Computed values

With harmonic transition-state theory on r²SCAN+rVV10//rev-vdW-DF2, we obtain for the bond scission of adsorbed CF2O that gives CF2* and O* on ruthenium (0001) (remark: the same calculation in rev-vdW-DF2 missed its lab check on barriers) a log10(kf/s⁻¹) at 200 °C of 5.0, a log10(kf/s⁻¹) at 300 °C of 6.4, a log10(kf/s⁻¹) at 400 °C of 7.5, a log10 of the reverse reaction rate per site in s⁻¹ at unit coverages and 300 °C of 0.6 and a log10 of the reactive sticking coefficient at 300 °C of -1.1.
Calculations on the reaction H2O* + Cl* → HCl* + OH* on Mo/Si-terminated tetragonal MoSi2(110) with harmonic transition-state theory on RPBE//rev-vdW-DF2 yield a log₁₀(k1/s⁻¹), forward step, per site with θ = 1 for each adsorbed reactant, T = 200 °C of 1.9, a log₁₀(k1/s⁻¹), forward step, per site with θ = 1 for each adsorbed reactant, T = 300 °C of 3.7, a log₁₀(k1/s⁻¹), forward step, per site with θ = 1 for each adsorbed reactant, T = 400 °C of 4.9 and a log10 of the reverse reaction rate per site in s⁻¹ at unit coverages and 300 °C of 11.6.
Calculations on the reaction RhCp(CO)2* → RhCp(CO)* + CO* on Rh(211) with harmonic transition-state theory on rev-vdW-DF2 (remark: this method missed its lab check on barriers; a bond is so stretched that an adsorbate may be little more than its pieces; a lower path, on which other bonds change too, may exist; the barrier may be far too high, as the path may not begin at the reactant's lowest pose; it probably has a faster way to split) yield a log10(kf/s⁻¹) at 200 °C of 4.9, a log10(kf/s⁻¹) at 300 °C of 6.2 and a log10(kf/s⁻¹) at 400 °C of 7.2.
Calculations on TaNBr4* + HBr* formation from Ta(HBr)NBr4* on the (10-11) plane of ε-TaN with a terminating N layer with harmonic transition-state theory on optB88-vdW//rev-vdW-DF2 (remark: the same calculation in rev-vdW-DF2 missed its lab check on barriers; the barrier may be too low, as DFT didn't follow the whole path) yield a log10(kf/s⁻¹) at 200 °C of 12.8, a log10(kf/s⁻¹) at 300 °C of 12.8, a log10(kf/s⁻¹) at 400 °C of 12.9 and a log10 of the reverse reaction rate per site in s⁻¹ at unit coverages and 300 °C of -4.8.
Calculations on the reaction AlH(iPr-amd)* → AlH* + iPr-amd* on Al/Co-terminated CoAl(110) (iPr-amd: N,N'-diisopropylacetamidinate) with harmonic transition-state theory on RPBE//rev-vdW-DF2 (remark: a much lower path may exist; DFT didn't follow the whole path) yield a log10(kf/s⁻¹) at 200 °C of -25.0, a log10(kf/s⁻¹) at 300 °C of -18.9, a log10(kf/s⁻¹) at 400 °C of -14.6 and a log10 of the reverse reaction rate per site in s⁻¹ at unit coverages and 300 °C of 2.4.
With harmonic transition-state theory on optB88-vdW//rev-vdW-DF2, we obtain for the bond scission of adsorbed WO2 that gives WO* and O* on tungsten (110) (remark: the same calculation in rev-vdW-DF2 missed its lab check on barriers) a log10(kf/s⁻¹) at 200 °C of 3.0, a log10(kf/s⁻¹) at 300 °C of 4.7, a log10(kf/s⁻¹) at 400 °C of 6.0, a log10 of the reverse reaction rate per site in s⁻¹ at unit coverages and 300 °C of 6.9 and a log10 of the reactive sticking coefficient at 300 °C of 0.0.
Calculations on the reaction AlH(CH3)2* → Al(CH3)2* + H* on Al-terminated Al3Ta(110) with harmonic transition-state theory on optB88-vdW//rev-vdW-DF2 (remark: the same calculation in rev-vdW-DF2 missed its lab check on barriers) yield a log10(kf/s⁻¹) at 200 °C of 7.4, a log10(kf/s⁻¹) at 300 °C of 8.6, a log10(kf/s⁻¹) at 400 °C of 9.5 and a log10 of the reactive sticking coefficient at 300 °C of 0.0.
With harmonic transition-state theory on r²SCAN+rVV10//rev-vdW-DF2, we obtain for the reaction Ti(CH3)I3* + H* → TiI3* + CH4* on Al-terminated Al3Ti(110) (remark: the same calculation in rev-vdW-DF2 missed its lab check on barriers; may include the slab's own magnetism; a lower path, on which other bonds change too, may exist) a log₁₀(k1/s⁻¹), forward step, per site with θ = 1 for each adsorbed reactant, T = 200 °C of 0.6, a log₁₀(k1/s⁻¹), forward step, per site with θ = 1 for each adsorbed reactant, T = 300 °C of 3.0 and a log₁₀(k1/s⁻¹), forward step, per site with θ = 1 for each adsorbed reactant, T = 400 °C of 4.6.
With harmonic transition-state theory on optB88-vdW//rev-vdW-DF2, we obtain for the reaction Al(dmap)Cl* → Al(dmap)* + Cl* on Al-terminated θ-CuAl2(001) (dmap: 1-dimethylamino-2-propoxide) (remark: the same calculation in rev-vdW-DF2 missed its lab check on barriers; the surface itself rearranges; an earlier saddle may be higher) a log10(kf/s⁻¹) at 200 °C of 7.6, a log10(kf/s⁻¹) at 300 °C of 8.5, a log10(kf/s⁻¹) at 400 °C of 9.0 and a log10 of the reverse reaction rate per site in s⁻¹ at unit coverages and 300 °C of 11.6.
With harmonic transition-state theory on RPBE//rev-vdW-DF2, we obtain for CH2CH* ⟶ C2H2* + H* at the Ni-terminated (100) facet of δ-phase Ni2Si (lattice constants b < a < c) a log10(kf/s⁻¹) at 200 °C of 2.2, a log10(kf/s⁻¹) at 300 °C of 4.1, a log10(kf/s⁻¹) at 400 °C of 5.4 and a log10 of the reverse reaction rate per site in s⁻¹ at unit coverages and 300 °C of 7.2.
Calculations on the bond scission of adsorbed CF3C(O)CC(CF3)O that gives CF2C(O)CC(CF3)O* and F* on copper (111) with harmonic transition-state theory on RPBE//rev-vdW-DF2 yield a log10(kf/s⁻¹) at 200 °C of 1.2, a log10(kf/s⁻¹) at 300 °C of 3.3, a log10(kf/s⁻¹) at 400 °C of 4.8 and a log10 of the reverse reaction rate per site in s⁻¹ at unit coverages and 300 °C of 10.4.
With harmonic transition-state theory on optB88-vdW//rev-vdW-DF2, we obtain for the bond scission of adsorbed CCHCHCCCHO that gives CCHCHCCCO* and H* on iridium (211) (remark: the same calculation in rev-vdW-DF2 missed its lab check on barriers) a log10(kf/s⁻¹) at 200 °C of 6.6, a log10(kf/s⁻¹) at 300 °C of 7.9, a log10(kf/s⁻¹) at 400 °C of 8.9 and a log10 of the reverse reaction rate per site in s⁻¹ at unit coverages and 300 °C of 5.8.
With harmonic transition-state theory on rev-vdW-DF2, we obtain for Si2H6* + F* → SiH3SiH2* + HF* on the Si-terminated IrSi(011) surface (b < a < c) (remark: this method missed its lab check on barriers; the path may rise further; only an estimate, as no saddle converged) a log₁₀(k1/s⁻¹), forward step, per site with θ = 1 for each adsorbed reactant, T = 200 °C of 8.5, a log₁₀(k1/s⁻¹), forward step, per site with θ = 1 for each adsorbed reactant, T = 300 °C of 9.1 and a log₁₀(k1/s⁻¹), forward step, per site with θ = 1 for each adsorbed reactant, T = 400 °C of 9.6.
With harmonic transition-state theory on RPBE//rev-vdW-DF2, we obtain for the reaction AlH2(Cp)* → AlH2* + (Cp)* on Al/Ir-terminated IrAl(110) (remark: a bond is so stretched that an adsorbate may be little more than its pieces; the barrier may be far too high, as the path may not begin at the reactant's lowest pose) a log10(kf/s⁻¹) at 200 °C of -5.0, a log10(kf/s⁻¹) at 300 °C of -1.9, a log10(kf/s⁻¹) at 400 °C of 0.2 and a log10 of the reverse reaction rate per site in s⁻¹ at unit coverages and 300 °C of -2.4.
Calculations on the surface reaction SiHOC(CH3)(CHC(CH3)(O))(ads) → acac(ads) + SiH(ads) on CsCl-type RuSi(110) with Ru/Si termination (acac: acetylacetonate) with harmonic transition-state theory on rev-vdW-DF2 (remark: this method missed its lab check on barriers; close to its periodic image, so may depend on the cell's size) yield a log10(kf/s⁻¹) at 200 °C of 3.7, a log10(kf/s⁻¹) at 300 °C of 5.3, a log10(kf/s⁻¹) at 400 °C of 6.4 and a log10 of the reverse reaction rate per site in s⁻¹ at unit coverages and 300 °C of 9.5.
Calculations on *SiClI3 → *SiClI2 + *I on the Co/Si-terminated CoSi(100) facet with harmonic transition-state theory on RPBE//rev-vdW-DF2 (remark: an adsorbate has partly split) yield a log10(kf/s⁻¹) at 200 °C of 11.8, a log10(kf/s⁻¹) at 300 °C of 11.9 and a log10(kf/s⁻¹) at 400 °C of 11.9.